Simulation summary

## tetragonal GeSi$_{3}$ (space group P-4m2), F at an interstitial site, ordered phase of the alloy
DD-RSH-CAM results
remark: a lower state may be missing; this method missed its lab check
highest stable charge: 1 e
lowest stable charge: -1 e

## indium antimonide-I, substitutional Fe on the In site
DD-RSH-CAM results
remark: a further charge may be stable; this method missed its lab check
highest stable charge: 0.00 e
lowest stable charge: -1 e

## 4H-SiC (space group P63mc), Cd on Si's site, on the 2b site with 4 C neighbours at a mean 1.89 Å
DD-RSH-CAM results
highest stable charge: 1 e
lowest stable charge: -2 e

## rutile titanium dioxide, substitutional Ni on the Ti site
r2SCAN with HSE06 band edges results
remark: a further charge may be stable; this method missed its lab check
highest stable charge: 0.00 e
lowest stable charge: -2 e

## tetragonal perovskite barium titanate, Mg at an interstitial site
DD-RSH-CAM results
remark: the perfect host is probably unstable at 0 K; a lower state may be missing; a further charge may be stable; this method missed its lab check
highest stable charge: 2 e
lowest stable charge: 0.00 e

## zinc-blende gallium phosphide (space group F-43m), Al at an interstitial site
DD-RSH-CAM results
remark: a lower state may be missing; a further charge may be stable; this method missed its lab check
highest stable charge: 3 e
lowest stable charge: -1 e

## Zn on W's site in free-standing monolayer 2H-WSe2
dielectric-dependent range-separated hybrid r2SCAN results
highest stable charge: 1 e
lowest stable charge: -2 e

## diamond cubic Si (space group Fd-3m), Tl on Si's site
DD-RSH-CAM results
remark: a charge may not be stable; this method missed its lab check
highest stable charge: 1 e
lowest stable charge: -1 e

## tetragonal hafnium oxide (space group P4$_{2}$/nmc), substitutional Ca on the Hf site
DD-RSH-CAM results
remark: a further charge may be stable
highest stable charge: 0.00 e
lowest stable charge: -2 e

## 1T-hafnium disulfide, substitutional Sn on the S site
DFT-HSE06 results
remark: a further charge may be stable
highest stable charge: 4 e

## zinc-blende aluminum arsenide, substitutional Sn on the As site
DFT-HSE06 results
remark: not checked against measurements
highest stable charge: 1 e
lowest stable charge: -1 e

## c-indium oxide, substitutional P on the In site, at the 24d position, 6 × O at ⟨d⟩ = 2.19 Å
DFT-HSE06 results
remark: a further charge may be stable
highest stable charge: 2 e
lowest stable charge: 0.00 e

## zincite (zinc oxide), substitutional Cr on the Zn site
DD-RSH-CAM results
remark: a further charge may be stable; this method missed its lab check
highest stable charge: 3 e
lowest stable charge: 0.00 e

## sapphire (alumina), Si at an interstitial site
r2SCAN with HSE06 band edges results
remark: a lower state may be missing
highest stable charge: 4 e

## beta-gallium oxide (space group C2/m), F at an interstitial site
r2SCAN with HSE06 band edges results
remark: a lower state may be missing; the guest may have taken a host atom's site; a charge may not be stable; the carriers may be the host's own
highest stable charge: 3 e

## monoclinic arsenic triselenide (space group C2/m), substitutional Zr on the As site, 4i Wyckoff site, 6 Se neighbours, mean distance 2.68 Å
DFT-HSE06 results
remark: this method missed its lab check
highest stable charge: 1 e
lowest stable charge: -1 e